- Ge1 Ru3 Si2 (P4/mmm): PET-MAD-S 1.6 (machine-learned potential) elastic stiffness coefficient c44 102.0 GPa, ν_VRH 0.265, isotropic aggregate VP 6.384 km s⁻¹, transverse elastic wave velocity in the polycrystal 3.609 km s⁻¹, Debye characteristic temperature from elastic data 510.8 K
- Zn2WMoN4 (P-6m2): PET-OMat-S (machine-learned potential) elastic stiffness coefficient c44 17.25 GPa, ν_VRH 0.385, isotropic aggregate VP 6.095 km s⁻¹, transverse elastic wave velocity in the polycrystal 2.640 km s⁻¹, Debye characteristic temperature from elastic data 411.1 K
- Hg2 Se3 Te2 Zn3 (R3m): MACE-MPA-0 (machine-learned potential) elastic stiffness coefficient c44 14.40 GPa, ν_VRH 0.332, isotropic aggregate VP 3.234 km s⁻¹, transverse elastic wave velocity in the polycrystal 1.621 km s⁻¹, Debye characteristic temperature from elastic data 176.3 K
- CdZnS2 (I-42d): PET-OMAD-S (machine-learned potential) elastic stiffness coefficient c44 35.26 GPa, ν_VRH 0.337, isotropic aggregate VP 4.674 km s⁻¹, transverse elastic wave velocity in the polycrystal 2.316 km s⁻¹, Debye characteristic temperature from elastic data 277.1 K
- tantalum niobium vanadium carbide (TaNb2VC2) (P3m1): MACE-MPA-0 (machine-learned potential) elastic stiffness coefficient c44 68.32 GPa, ν_VRH 0.330, isotropic aggregate VP 6.351 km s⁻¹, transverse elastic wave velocity in the polycrystal 3.201 km s⁻¹, Debye characteristic temperature from elastic data 451.2 K
- Rb2MgFeH6 (P-3m1): PET-OMat-S (machine-learned potential) elastic stiffness coefficient c44 5.76 GPa, ν_VRH 0.257, isotropic aggregate VP 3.713 km s⁻¹, transverse elastic wave velocity in the polycrystal 2.125 km s⁻¹, Debye characteristic temperature from elastic data 281.5 K
- HfTiSn (P-62m): MACE-MPA-0 (machine-learned potential) elastic stiffness coefficient c44 80.42 GPa, maximum zone-centre phonon frequency ω_max of the modelled cell 243.6 cm-1, ν_VRH 0.331, isotropic aggregate VP 4.445 km s⁻¹, transverse elastic wave velocity in the polycrystal 2.235 km s⁻¹, Debye characteristic temperature from elastic data 273.2 K
- Co2AgCu (I4/mmm): EAM (force field) (remark: doubtful: it relaxed to a cell whose proportions differ from the given one's by over 8%) elastic stiffness coefficient c44 62.86 GPa, ν_VRH 0.373
- Pt2PdNi5 intermetallic (R3m): EAM (force field) elastic stiffness coefficient c44 52.91 GPa, ν_VRH 0.352
- Ag1 Au1 Ni7 Pd1 Sr2 (P-6m2): MACE-MPA-0 (machine-learned potential) elastic stiffness coefficient c44 49.92 GPa, maximum zone-centre phonon frequency ω_max of the modelled cell 242.2 cm-1, enthalpy of mixing ΔH_mix from the P-6m2 end members Sr2AgPdAu8 and Sr2AgPdNi8 13.42 meV per atom, ν_VRH 0.291, isotropic aggregate VP 4.389 km s⁻¹, transverse elastic wave velocity in the polycrystal 2.384 km s⁻¹
- iridium zinc boride (Ir2Zn2B) (P4/mbm): PET-OMat-S (machine-learned potential) elastic stiffness coefficient c44 46.77 GPa, ν_VRH 0.342, isotropic aggregate VP 4.662 km s⁻¹, transverse elastic wave velocity in the polycrystal 2.286 km s⁻¹, Debye characteristic temperature from elastic data 319.5 K
- thallium indium titanium chloride (Tl2InTiCl6) (R-3): MACE-MPA-0 (machine-learned potential) elastic stiffness coefficient c44 6.45 GPa, ν_VRH 0.373, isotropic aggregate VP 2.351 km s⁻¹, transverse elastic wave velocity in the polycrystal 1.059 km s⁻¹, Debye characteristic temperature from elastic data 112.8 K
- Co2PdNi intermetallic (P-6m2): PET-OMat-S (machine-learned potential) elastic stiffness coefficient c44 61.64 GPa, ν_VRH 0.314, isotropic aggregate VP 5.445 km s⁻¹, transverse elastic wave velocity in the polycrystal 2.833 km s⁻¹, Debye characteristic temperature from elastic data 410.7 K
- zircon-type ScAsO4: DFT-HSE06 elastic stiffness coefficient c44 85.48 GPa, ν_VRH 0.295, isotropic aggregate VP 7.725 km s⁻¹, transverse elastic wave velocity in the polycrystal 4.162 km s⁻¹, Debye characteristic temperature from elastic data 610.9 K
- MnAlGe (I4mm): DFT-r2SCAN elastic stiffness coefficient c44 167.3 GPa, ν_VRH 0.197, isotropic aggregate VP 7.114 km s⁻¹, transverse elastic wave velocity in the polycrystal 4.371 km s⁻¹, Debye characteristic temperature from elastic data 614.8 K
- Ba3Mg3CuAu2 intermetallic (P-62m): PET-OMAD-S (machine-learned potential) elastic stiffness coefficient c44 20.19 GPa, maximum zone-centre phonon frequency ω_max of the modelled cell 196.7 cm-1, enthalpy of mixing ΔH_mix from the P-62m end members BaMgAu and BaMgCu 7.001 meV per atom, ν_VRH 0.383
- Ti3MoRh2 intermetallic (P4/mmm): SevenNet-0 (machine-learned potential) elastic stiffness coefficient c44 37.80 GPa, ν_VRH 0.417, isotropic aggregate VP 5.148 km s⁻¹, transverse elastic wave velocity in the polycrystal 1.946 km s⁻¹, Debye characteristic temperature from elastic data 264.3 K
- Ru4IrNiAl4 intermetallic (P4mm): SevenNet-0 (machine-learned potential) elastic stiffness coefficient c44 73.41 GPa, ν_VRH 0.374, isotropic aggregate VP 5.443 km s⁻¹, transverse elastic wave velocity in the polycrystal 2.445 km s⁻¹, Debye characteristic temperature from elastic data 345.6 K
- cobalt aluminum silicide (Co3Al2Si) (P4/mmm): MACE-MPA-0 (machine-learned potential) elastic stiffness coefficient c44 138.4 GPa, ν_VRH 0.284, isotropic aggregate VP 7.295 km s⁻¹, transverse elastic wave velocity in the polycrystal 4.004 km s⁻¹, Debye characteristic temperature from elastic data 594.3 K
- chromium tin sulfide (Cr4SnS8) (F-43m): DFT-PBEsol elastic stiffness coefficient c44 30.22 GPa, highest spin magnetic moment among all atomic sites 2.657 μ_B, ν_VRH 0.329, isotropic aggregate VP 4.897 km s⁻¹, transverse elastic wave velocity in the polycrystal 2.470 km s⁻¹, Debye characteristic temperature from elastic data 308.0 K
- Zr6IrBi2 intermetallic (P-62m): PET-OMat-S (machine-learned potential) elastic stiffness coefficient c44 57.97 GPa, maximum zone-centre phonon frequency ω_max of the modelled cell 213.1 cm-1, ν_VRH 0.315, isotropic aggregate VP 4.177 km s⁻¹, transverse elastic wave velocity in the polycrystal 2.171 km s⁻¹, Debye characteristic temperature from elastic data 254.8 K
- Na2MgCoF6 (R3): DFT-PBEsol elastic stiffness coefficient c44 34.69 GPa, maximum zone-centre phonon frequency ω_max of the modelled cell 499.7 cm-1, highest spin magnetic moment among all atomic sites 2.621 μ_B, ν_VRH 0.316, isotropic aggregate VP 5.862 km s⁻¹, transverse elastic wave velocity in the polycrystal 3.039 km s⁻¹
- hafnium gallium nitride (Hf2GaN) (R-3m): PET-MAD-S 1.6 (machine-learned potential) elastic stiffness coefficient c44 87.29 GPa, ν_VRH 0.228, isotropic aggregate VP 4.802 km s⁻¹, transverse elastic wave velocity in the polycrystal 2.851 km s⁻¹, Debye characteristic temperature from elastic data 377.3 K
- RuRh2Co intermetallic (P4/mmm): MACE-MPA-0 (machine-learned potential) elastic stiffness coefficient c44 181.7 GPa, ν_VRH 0.274, isotropic aggregate VP 6.471 km s⁻¹, transverse elastic wave velocity in the polycrystal 3.612 km s⁻¹, Debye characteristic temperature from elastic data 502.8 K